Relaxed structures from a DFT study of O on P's site at the Ga core of the 30° Shockley partial in GaP (F-43m)

They can include metastable forms and reference structures, such as a clean host or a free molecule. Learned potentials proposed many of the starting structures, and made any amorphous part.

The defect in the dipole's cell (Ga288OP287, net moment 1 μB), relaxed in r2SCAN:
576
Lattice="20.6184 -18.908 0.9328 19.5518 18.908 -0.8187 0 0 15.4207" pbc="T T T"
P 12.013 9.045 -0.349
Ga 27.627 9.823 -0.263
P 16.533 5.895 -0.177
Ga 25.436 6.677 -0.187
P 18.739 9.033 -0.155
P 25.414 9.03 -0.189
Ga 14.257 9.824 -0.227
P 14.283 12.193 -0.204
P 21.082 2.741 -0.063
Ga 16.598 3.537 -0.114
Ga 23.296 3.53 -0.082
P 23.225 5.887 -0.135
Ga 18.763 6.674 -0.141
Ga 20.966 9.817 -0.145
P 20.969 12.175 -0.113
Ga 16.527 12.968 -0.128
Ga 23.191 12.961 -0.137
P 23.211 15.319 -0.066
Ga 14.627 0.391 0.04
Ga 21.189 0.383 0.041
P 16.586 15.33 -0.047
Ga 18.827 16.131 -0.017
P 12.471 -0.448 0.111
Ga 25.835 -2.747 0.228
Ga 12.497 -2.814 0.267
P 30.42 -3.439 0.372
Ga 10.322 -6.063 0.452
Ga 30.406 -5.833 0.475
P 10.349 -3.75 0.455
P 8.076 -6.747 0.582
Ga 5.868 -2.793 0.701
Ga 32.666 -2.662 0.807
P 5.903 -0.417 0.853
Ga 3.753 0.42 0.939
P 39.62 -0.408 1.063
Ga 37.426 0.395 1.112
P 32.83 -0.282 1.19
P 4.053 2.771 1.159
Ga 6.33 3.535 1.231
O 31.155 2.816 1.304
P 6.383 5.903 1.322
Ga 32.992 3.508 1.359
P 33.145 5.877 1.47
Ga 8.639 6.662 1.495
P 9.215 -0.608 1.62
P 10.986 2.694 1.616
Ga 28.751 6.716 1.603
P 28.752 9.058 1.643
Ga 10.894 9.86 1.553
Ga 13.215 3.526 1.727
P 13.162 5.891 1.654
P 26.555 5.906 1.737
Ga 15.399 6.677 1.736
P 15.385 9.041 1.714
Ga 24.3 9.816 1.745
P 17.731 2.747 1.837
P 24.42 2.744 1.849
Ga 26.619 3.556 1.776
P 19.887 5.889 1.795
Ga 22.107 6.674 1.79
P 22.081 9.031 1.779
Ga 17.621 9.82 1.77
P 17.636 12.182 1.802
P 24.299 12.17 1.773
Ga 19.867 12.969 1.824
P 28.977 -0.294 1.863
Ga 24.534 0.384 1.934
Ga 19.952 3.531 1.851
P 19.914 15.33 1.902
Ga 22.142 16.13 1.889
P 15.672 -0.404 2.012
P 22.325 -0.406 1.973
Ga 11.314 0.366 1.966
Ga 17.874 0.39 1.98
P 17.988 -16.144 2.118
Ga 20.22 -15.343 2.091
P 20.235 -3.55 2.105
Ga 15.784 -2.763 2.123
Ga 22.458 -2.765 2.107
Ga 30.983 0.969 2.145
P 20.291 -12.982 2.163
Ga 15.832 -12.228 2.216
Ga 22.527 -12.194 2.176
P 15.849 -9.862 2.243
P 22.553 -9.829 2.201
Ga 18.076 -9.063 2.201
Ga 24.792 -9.043 2.246
P 18.063 -6.701 2.185
P 24.791 -6.674 2.218
Ga 20.288 -5.911 2.17
P 13.583 -3.571 2.208
P 27.006 -3.496 2.196
Ga 29.248 -2.651 2.227
Ga 13.62 -5.927 2.255
Ga 27.031 -5.873 2.285
Ga 9.2 -2.897 2.309
P 29.278 -9.862 2.387
Ga 11.427 -9.085 2.366
P 11.416 -6.745 2.392
P 31.532 -6.662 2.434
Ga 6.964 -5.96 2.523
Ga 33.78 -5.894 2.637
P 6.979 -3.611 2.574
P 33.825 -3.52 2.712
Ga 7.214 0.378 2.662
Ga 36.097 -2.775 2.817
P 2.708 -0.409 2.863
Ga 0.518 0.402 2.916
P 36.317 -0.414 3.018
Ga 34.126 0.358 3.096
P 7.503 2.705 3.143
P 34.126 2.749 3.275
Ga 32.122 6.717 3.427
Ga 9.788 3.447 3.476
P 9.774 5.839 3.45
P 29.871 6.018 3.537
P 12.015 9.047 3.506
Ga 12.013 6.664 3.556
Ga 14.255 9.835 3.626
Ga 27.633 9.834 3.584
P 14.274 12.208 3.647
P 14.36 2.742 3.695
P 27.671 2.734 3.724
Ga 16.591 3.531 3.745
P 16.531 5.892 3.679
P 23.228 5.891 3.718
Ga 18.762 6.673 3.715
Ga 25.439 6.689 3.671
P 18.742 9.034 3.7
P 25.418 9.041 3.664
Ga 20.97 9.82 3.711
P 20.982 12.181 3.74
Ga 16.52 12.973 3.729
Ga 23.207 12.972 3.718
Ga 27.807 0.346 3.806
P 21.08 2.743 3.789
Ga 23.291 3.534 3.768
P 16.571 15.335 3.814
P 23.256 15.333 3.783
Ga 18.813 16.131 3.842
P 19.003 -0.402 3.909
P 25.61 -0.406 3.897
Ga 14.504 0.388 3.906
Ga 21.209 0.385 3.891
P 21.32 -16.139 4.008
Ga 16.829 -15.351 4.03
Ga 23.566 -15.343 4.026
Ga 19.113 -2.76 4.022
P 12.288 -0.422 3.974
Ga 29.689 3.785 3.957
P 16.942 -12.992 4.129
P 23.637 -12.98 4.105
Ga 19.174 -12.201 4.095
P 19.194 -9.839 4.126
Ga 21.425 -9.051 4.124
P 21.413 -6.69 4.106
Ga 16.953 -5.908 4.113
Ga 23.646 -5.909 4.13
P 16.901 -3.551 4.053
P 23.593 -3.549 4.057
Ga 12.447 -2.777 4.119
Ga 25.822 -2.757 4.089
Ga 25.885 -12.204 4.172
P 25.916 -9.832 4.186
Ga 14.76 -9.055 4.181
P 14.738 -6.702 4.173
P 28.173 -6.662 4.238
P 30.442 -3.442 4.225
P 12.544 -9.853 4.269
Ga 28.16 -9.046 4.289
Ga 10.278 -5.918 4.305
Ga 30.412 -5.836 4.325
P 10.242 -3.549 4.303
P 8.071 -6.725 4.434
Ga 5.936 -2.784 4.55
P 6.145 -0.417 4.645
Ga 32.717 -2.729 4.654
Ga 3.919 0.393 4.749
Ga 31.003 0.747 4.67
P 39.564 -0.406 4.934
P 33.006 -0.392 5.026
Ga 37.363 0.397 4.993
P 4.083 2.757 5.001
Ga 6.351 3.518 5.072
P 6.394 5.892 5.164
Ga 33.203 3.647 5.279
P 33.214 5.978 5.346
Ga 8.645 6.656 5.345
Ga 10.893 9.86 5.408
P 10.96 2.689 5.482
P 13.157 5.883 5.512
Ga 28.744 6.746 5.527
P 28.747 9.081 5.503
P 31.014 2.905 5.574
Ga 13.198 3.513 5.59
P 26.55 5.911 5.596
Ga 15.394 6.674 5.59
Ga 22.108 6.672 5.647
P 15.384 9.04 5.564
P 22.081 9.029 5.635
Ga 17.622 9.819 5.623
Ga 24.3 9.815 5.604
P 24.296 12.167 5.634
P 29.09 -0.314 5.693
P 17.731 2.747 5.692
P 24.386 2.743 5.712
Ga 19.952 3.53 5.707
Ga 26.574 3.557 5.673
P 19.887 5.888 5.65
P 17.64 12.181 5.651
Ga 19.873 12.97 5.675
P 19.927 15.331 5.746
Ga 22.159 16.136 5.731
P 15.665 -0.403 5.831
P 22.307 -0.407 5.841
Ga 17.868 0.389 5.813
Ga 24.509 0.383 5.818
P 17.947 -16.14 5.947
Ga 20.193 -15.345 5.932
Ga 11.152 0.355 5.905
P 20.282 -12.984 6.016
Ga 22.52 -12.194 6.03
P 18.068 -6.683 6.044
Ga 20.292 -5.902 6.027
P 13.569 -3.561 6.041
P 20.233 -3.544 5.965
P 27.007 -3.506 6.047
Ga 15.772 -2.76 5.967
Ga 22.455 -2.763 5.966
Ga 15.88 -12.166 6.078
P 15.872 -9.817 6.104
P 22.549 -9.83 6.055
Ga 18.093 -9.039 6.059
Ga 24.789 -9.047 6.102
P 24.79 -6.678 6.072
Ga 13.615 -5.917 6.1
Ga 27.03 -5.88 6.14
Ga 29.249 -2.666 6.074
P 29.28 -9.866 6.239
Ga 11.425 -9.071 6.202
P 11.407 -6.727 6.199
P 31.529 -6.663 6.291
Ga 9.172 -2.851 6.32
Ga 6.959 -5.958 6.388
Ga 33.778 -5.904 6.506
P 6.966 -3.617 6.46
P 33.82 -3.536 6.598
Ga 36.084 -2.768 6.684
P 2.761 -0.402 6.66
Ga 0.559 0.4 6.726
Ga 7.136 0.384 6.675
P 9.216 -0.583 6.782
P 36.238 -0.401 6.909
Ga 34.027 0.425 7.018
P 7.466 2.726 7.019
P 34.231 2.788 7.183
Ga 9.762 3.445 7.337
P 9.768 5.839 7.31
Ga 32.094 6.743 7.296
P 29.873 5.975 7.422
Ga 12.007 6.663 7.411
P 12.014 9.045 7.361
Ga 29.869 3.633 7.514
P 16.533 5.897 7.535
Ga 25.436 6.681 7.54
P 25.414 9.033 7.523
Ga 14.258 9.825 7.481
Ga 27.624 9.836 7.453
P 14.284 12.193 7.502
Ga 27.891 0.424 7.607
P 14.37 2.738 7.552
P 27.704 2.778 7.579
Ga 16.593 3.536 7.601
Ga 23.281 3.533 7.641
P 23.224 5.889 7.578
Ga 18.764 6.674 7.572
P 18.742 9.034 7.556
Ga 20.97 9.818 7.568
P 20.975 12.178 7.597
Ga 16.528 12.969 7.58
Ga 23.199 12.968 7.575
P 23.231 15.326 7.643
P 25.678 -0.391 7.726
P 21.071 2.741 7.651
P 16.59 15.331 7.658
Ga 18.834 16.131 7.69
P 21.322 -16.139 7.841
P 12.407 -0.422 7.809
P 18.97 -0.4 7.769
Ga 14.577 0.382 7.759
Ga 21.182 0.382 7.754
Ga 16.902 -15.343 7.92
Ga 23.572 -15.35 7.862
P 16.884 -3.541 7.908
P 23.602 -3.542 7.909
Ga 19.1 -2.757 7.878
Ga 25.832 -2.747 7.937
P 16.962 -12.981 7.989
P 23.64 -12.986 7.95
Ga 19.187 -12.193 7.956
Ga 25.89 -12.216 8.018
P 19.204 -9.832 7.981
P 25.916 -9.843 8.038
Ga 14.753 -9.038 8.041
Ga 21.433 -9.047 7.981
P 14.725 -6.684 8.03
P 21.419 -6.686 7.96
Ga 16.943 -5.898 7.969
Ga 23.651 -5.904 7.984
Ga 12.459 -2.782 7.976
P 12.531 -9.817 8.13
Ga 28.159 -9.053 8.142
P 28.169 -6.671 8.093
P 30.426 -3.446 8.088
Ga 10.316 -6.014 8.168
Ga 30.407 -5.837 8.183
P 10.311 -3.703 8.171
P 8.076 -6.734 8.292
Ga 5.893 -2.77 8.415
Ga 32.693 -2.702 8.525
P 5.971 -0.4 8.572
Ga 3.806 0.404 8.637
P 39.628 -0.408 8.763
Ga 37.426 0.394 8.813
P 32.86 -0.353 8.922
P 4.054 2.765 8.862
Ga 6.33 3.528 8.934
P 6.383 5.898 9.029
Ga 33.171 3.611 9.149
P 33.206 5.956 9.193
Ga 8.639 6.655 9.202
P 10.974 2.688 9.332
Ga 10.892 9.857 9.263
P 30.967 2.889 9.394
Ga 13.199 3.52 9.437
P 13.158 5.888 9.365
Ga 15.395 6.676 9.447
Ga 28.754 6.743 9.363
P 15.383 9.042 9.424
P 28.747 9.081 9.363
Ga 26.61 3.544 9.528
P 19.888 5.887 9.509
P 26.562 5.903 9.455
Ga 22.11 6.67 9.508
P 22.082 9.027 9.493
Ga 17.62 9.82 9.479
Ga 24.303 9.812 9.463
P 17.636 12.182 9.51
P 24.297 12.165 9.487
Ga 19.869 12.97 9.533
P 9.147 -0.594 9.572
P 28.889 -0.392 9.584
Ga 24.541 0.386 9.647
P 17.73 2.747 9.553
P 24.409 2.745 9.569
Ga 19.955 3.529 9.572
P 19.92 15.331 9.611
Ga 22.151 16.132 9.595
P 15.646 -0.399 9.73
P 22.33 -0.404 9.68
Ga 11.239 0.35 9.705
Ga 17.855 0.39 9.694
P 18.009 -16.145 9.819
Ga 20.234 -15.347 9.792
P 20.236 -3.543 9.812
Ga 15.768 -2.756 9.836
Ga 22.459 -2.762 9.816
P 20.296 -12.985 9.871
Ga 15.87 -12.176 9.931
Ga 22.53 -12.2 9.883
P 22.551 -9.836 9.91
Ga 18.093 -9.041 9.911
P 18.07 -6.684 9.893
P 24.78 -6.692 9.927
Ga 20.293 -5.902 9.878
P 13.562 -3.552 9.916
P 26.975 -3.538 9.904
Ga 29.206 -2.714 9.941
P 15.872 -9.823 9.953
Ga 24.788 -9.056 9.954
Ga 13.61 -5.907 9.969
Ga 27.015 -5.901 9.995
Ga 30.94 0.615 9.96
P 29.278 -9.868 10.096
Ga 11.422 -9.062 10.087
P 11.405 -6.719 10.108
P 31.532 -6.667 10.145
Ga 9.179 -2.851 10.072
Ga 6.962 -5.964 10.241
P 6.974 -3.62 10.297
Ga 33.785 -5.915 10.353
P 33.84 -3.552 10.431
Ga 36.106 -2.782 10.528
Ga 7.237 0.374 10.479
P 2.734 -0.406 10.566
Ga 0.536 0.399 10.617
P 36.337 -0.423 10.727
Ga 34.149 0.357 10.815
P 7.478 2.72 10.869
P 34.262 2.747 11.017
Ga 32.104 6.726 11.142
Ga 9.763 3.44 11.18
P 9.77 5.835 11.166
P 12.012 9.044 11.218
Ga 29.891 3.691 11.331
P 29.869 6.01 11.28
Ga 12.007 6.661 11.266
Ga 14.254 9.829 11.34
Ga 27.64 9.821 11.319
P 14.35 2.736 11.407
P 27.739 2.751 11.438
P 16.527 5.889 11.39
P 23.238 5.888 11.435
Ga 18.759 6.671 11.426
Ga 25.453 6.679 11.391
P 18.74 9.032 11.41
P 25.422 9.034 11.382
Ga 20.968 9.818 11.421
P 14.275 12.2 11.366
Ga 16.52 12.968 11.44
Ga 23.204 12.97 11.428
Ga 27.803 0.366 11.533
P 21.097 2.745 11.51
Ga 16.584 3.527 11.458
Ga 23.316 3.53 11.504
P 20.978 12.179 11.451
P 16.575 15.33 11.526
P 23.248 15.332 11.5
P 19.009 -0.4 11.613
P 25.609 -0.408 11.612
Ga 14.481 0.382 11.639
Ga 21.215 0.387 11.6
Ga 18.815 16.129 11.55
P 21.325 -16.14 11.718
Ga 23.57 -15.347 11.73
Ga 19.116 -2.758 11.731
P 12.253 -0.419 11.732
Ga 16.913 -15.348 11.766
P 16.966 -12.985 11.839
P 23.639 -12.984 11.815
Ga 19.188 -12.195 11.807
P 19.202 -9.833 11.834
Ga 21.43 -9.05 11.834
P 21.413 -6.69 11.815
Ga 16.956 -5.903 11.822
Ga 23.644 -5.911 11.839
P 23.589 -3.551 11.766
P 16.903 -3.547 11.758
Ga 12.438 -2.771 11.844
Ga 25.816 -2.76 11.798
Ga 25.885 -12.205 11.878
P 25.915 -9.836 11.896
Ga 14.763 -9.045 11.892
P 14.741 -6.694 11.878
P 28.171 -6.67 11.948
P 30.441 -3.447 11.938
P 12.551 -9.844 11.979
Ga 28.159 -9.051 11.998
Ga 10.273 -5.914 12.039
Ga 30.411 -5.837 12.036
P 10.233 -3.545 12.054
P 8.071 -6.736 12.156
Ga 5.927 -2.793 12.263
Ga 32.734 -2.745 12.363
P 6.114 -0.424 12.408
Ga 31.017 0.602 12.439
Ga 3.899 0.396 12.487
P 39.58 -0.409 12.637
Ga 37.383 0.395 12.698
P 4.074 2.762 12.719
P 33.069 -0.427 12.762
Ga 6.337 3.536 12.782
P 6.387 5.904 12.881
Ga 33.204 3.601 12.958
P 33.213 5.948 13.043
Ga 8.641 6.661 13.055
Ga 10.892 9.862 13.119
P 10.937 2.668 13.205
P 31.025 2.834 13.186
P 13.147 5.872 13.223
Ga 28.778 6.69 13.249
P 28.758 9.042 13.236
Ga 13.187 3.499 13.3
P 26.571 5.896 13.316
Ga 15.388 6.666 13.301
P 15.38 9.033 13.278
P 22.079 9.027 13.346
Ga 17.617 9.814 13.334
Ga 24.298 9.81 13.314
P 24.291 12.163 13.345
P 29.062 -0.348 13.433
P 17.735 2.746 13.401
P 24.454 2.748 13.441
Ga 19.956 3.529 13.418
Ga 26.679 3.542 13.384
P 19.887 5.887 13.36
Ga 22.108 6.671 13.355
P 17.637 12.177 13.364
Ga 19.868 12.967 13.385
Ga 22.145 16.134 13.442
P 15.686 -0.409 13.536
Ga 17.884 0.389 13.52
Ga 24.514 0.387 13.528
P 19.918 15.329 13.46
P 22.313 -0.404 13.552
P 17.987 -16.144 13.688
Ga 20.218 -15.345 13.657
P 20.288 -12.983 13.73
Ga 22.523 -12.194 13.741
Ga 20.293 -5.903 13.737
P 13.583 -3.574 13.746
P 20.237 -3.545 13.673
Ga 15.784 -2.766 13.678
Ga 22.459 -2.762 13.676
Ga 11.171 0.351 13.722
Ga 15.872 -12.179 13.779
P 15.873 -9.826 13.81
P 22.549 -9.831 13.767
Ga 18.094 -9.043 13.767
Ga 24.788 -9.049 13.812
P 18.071 -6.686 13.752
P 24.785 -6.684 13.783
Ga 13.622 -5.929 13.811
Ga 27.023 -5.889 13.847
P 26.993 -3.522 13.755
Ga 29.228 -2.684 13.783
Ga 11.425 -9.088 13.911
P 11.417 -6.748 13.91
P 29.279 -9.863 13.952
P 31.529 -6.661 14.005
Ga 6.956 -5.974 14.1
Ga 9.163 -2.895 14.083
Ga 33.778 -5.902 14.225
P 6.952 -3.629 14.178
P 33.82 -3.533 14.321
Ga 36.087 -2.772 14.395
P 2.735 -0.403 14.383
Ga 0.541 0.402 14.444
Ga 7.068 0.399 14.421
P 36.276 -0.409 14.623
Ga 34.076 0.41 14.725
P 7.454 2.733 14.731
P 9.152 -0.602 14.766
P 34.22 2.77 14.881
P 9.763 5.844 15.022
Ga 32.096 6.729 14.987
Ga 9.754 3.456 15.052
Ga 12.006 6.663 15.122
Ga 30.075 3.485 15.248
P 29.919 5.868 15.154
Ga 27.879 0.407 15.331
P 14.374 2.739 15.258
P 27.826 2.763 15.333
P 25.672 -0.394 15.442
P 18.981 -0.402 15.477
P 21.326 -16.139 15.571
Ga 16.892 -15.343 15.636
Ga 23.571 -15.344 15.582
P 16.894 -3.55 15.618
P 23.604 -3.542 15.622
Ga 19.108 -2.76 15.588
P 16.954 -12.986 15.697
P 23.639 -12.981 15.666
Ga 19.182 -12.195 15.667
Ga 25.886 -12.207 15.734
P 19.2 -9.835 15.692
Ga 14.756 -9.054 15.747
Ga 21.43 -9.048 15.692
P 14.732 -6.7 15.738
P 21.418 -6.687 15.671
Ga 16.949 -5.908 15.679
Ga 23.651 -5.903 15.695
P 12.536 -9.836 15.833
P 25.915 -9.835 15.752
P 28.169 -6.664 15.804
Ga 28.158 -9.047 15.854
